## three-Ga-backed N dangling-bond trap near the Si₃N₄-on-GaN(11̄00) interface, 1.1 Å into the GaN from interface 2
hybrid DFT (HSE06) results
remark: one site in one model; this method failed its lab check on Si and SiC
transition level above valence band of GaN (0/-1): 1.56 eV

## interstitial oxygen near the interfaces of SiO₂ with the two polar faces of GaN, 6.2 Å into the amorphous SiO2 from interface 1, the Ga face, (0001), of GaN against SiO2, bonded to 1 O + 1 Si at charge +1, bonded to 1 Ga + 1 Si at charge -2
HISS results
remark: one site in one model; its depth differs with its charge; the same calculation in HSE06 missed its lab check
transition level above valence band of GaN (+1/0): 0.33 eV
transition level above valence band of GaN (0/-1): 1.71 eV
transition level above valence band of GaN (-1/-2): 3.03 eV

## O interstitial near the Al₂O₃/GaN(0001) interface, 0.0 Å into the GaN from interface 2, the N face, (000-1), of GaN against Al2O3, bonded to 3 Ga at charge +2, bonded to 3 Al at charge -2
TASK results
remark: one site in one model; a metastable level in HSE06; not converged with the cell's size; its depth differs with its charge; the same calculation in HSE06 missed its lab check
transition level above valence band of GaN (-1/-2): 0.33 eV

## O vacancy close to the GaN(0001)/HfO₂ interface, 1.9 Å into the amorphous HfO2 from interface 2, the N face, (000-1), of GaN against HfO2, at a site bonded to 2 Hf
HISS results
remark: one site in one model; a metastable level in HSE06; the same calculation in HSE06 missed its lab check
transition level above valence band of GaN (+1/0): 3.84 eV
transition level above valence band of GaN (0/-1): 3.92 eV

## interstitial H near the interface of Al2SiO5 on GaN(0001), 2.8 Å into the amorphous Al2SiO5 from interface 2, the N face, (000-1), of GaN against Al2SiO5, bonded to 1 O at charge +1, bonded to 1 Al at charge -1
HISS results
remark: one site in one model; a metastable level in HSE06; its depth differs with its charge; the same calculation in HSE06 missed its lab check
transition level above valence band of GaN (0/-1): 1.22 eV

## Si on Ga's site with added H near the interface of pseudomorphic Al0.25Ga0.75N on GaN(0001), 3.6 Å into the GaN from interface 1, the Ga face, (0001), of GaN against Al0.25Ga0.75N
TASK results
remark: one site in one model; a metastable level in HSE06; the passivant doesn't stay bonded at the defect; the same calculation in HSE06 missed its lab check
transition level above valence band of GaN (+1/0): 0.76 eV

## an Al vacancy near the interface of pseudomorphic Al0.5Ga0.5N on GaN(0001), 4.1 Å into the Al0.5Ga0.5N from interface 1, the Ga face, (0001), of GaN against Al0.5Ga0.5N, at a site bonded to 4 N
hybrid DFT (HSE06) results
remark: one site in one model; a metastable level; a broken-symmetry spin state; this method missed its lab check
transition level above valence band of GaN (+1/0): 0.71 eV
transition level below conduction band of GaN (+1/0): 2.50 eV
transition level above valence band of Al0.5Ga0.5N (+1/0): 0.98 eV
transition level below conduction band of Al0.5Ga0.5N (+1/0): 3.17 eV